Calculated properties

We ran rev-vdW-DF2 on adsorbed H$_2$ on Ru(0001) with preadsorbed CO at 9.8 per nm² (periodic surface cell of 1.02 square nanometres) (remark: this method missed its lab check on clean surfaces; it may split as it lands) and found that its change in adsorption energy from the clean surface (positive if weaker) is 0.12 eV.
When SiH3N(CH3)2 adsorbed on Co/Si-terminated CoSi(100) precovered with 1.3 iPr-amd per nm² (1.56 nm² cell, iPr-amd: N,N'-diisopropylacetamidinate) is calculated with optB88-vdW//rev-vdW-DF2 (remark: the same calculation in rev-vdW-DF2 missed its lab check on clean surfaces; it may split as it lands; an adsorbed state may be short-lived; the clean surface's cell may differ in width), the change in adsorption energy from the clean surface (positive if weaker) is 0.77 eV.
When adsorbed CH$_3$CHOH on Rh(111) with preadsorbed CO at 9.9 per nm² (periodic surface cell of 1.01 square nanometres) is calculated with rev-vdW-DF2 (remark: this method missed its lab check on clean surfaces; includes a transfer of charge that depends on the cell, and is probably overstated; it binds differently on the clean surface), the change in adsorption energy from the clean surface (positive if weaker) is -0.07 eV.
When SiHCl2 adsorbed on Si-terminated tetragonal MoSi2(112) precovered with 4.0 N(CH3)2 per nm² (periodic surface cell of 1.24 square nanometres) is calculated with r2SCAN+rVV10//rev-vdW-DF2 (remark: the same calculation in rev-vdW-DF2 missed its lab check on clean surfaces; an adsorbed state may be short-lived), the change in adsorption energy from the clean surface (positive if weaker) is 0.74 eV.
When atomic C adsorbed on Al/Sc-terminated Al3Sc(111) precovered with 13.8 Al per nm² (periodic surface cell of 1.16 square nanometres) is calculated with RPBE//rev-vdW-DF2 (remark: the same calculation in rev-vdW-DF2 missed its lab check on clean surfaces; an adsorbed atom has sunk below the surface), the change in adsorption energy from the clean surface (positive if weaker) is -0.04 eV.
We ran r2SCAN+rVV10//rev-vdW-DF2 on Cp adsorbed on Al/Ni-terminated NiAl(110) precovered with 12.2 Al per nm² (periodic surface cell of 1.64 square nanometres) (remark: the same calculation in rev-vdW-DF2 missed its lab check on clean surfaces; the clean surface's cell may differ in width) and found that its change in adsorption energy from the clean surface (positive if weaker) is -0.40 eV.
When H$_2$O(ads) on Mo(110) precovered with cyclopentadienyl (Cp) groups at 2.3 per nm² (periodic surface cell of 1.75 square nanometres) is calculated with RPBE//rev-vdW-DF2 (remark: the same calculation in rev-vdW-DF2 missed its lab check on clean surfaces; the clean surface's cell may differ in width), the change in adsorption energy from the clean surface (positive if weaker) is 0.28 eV.
When adsorbed atomic H on (111)-oriented iridium precovered with 1.2 × 10¹⁴ EtCp ligands/cm² (periodic surface cell of 1.61 square nanometres) is calculated with rev-vdW-DF2 (remark: this method missed its lab check on clean surfaces; the clean surface's cell may differ in width), the change in adsorption energy from the clean surface (positive if weaker) is 0.16 eV.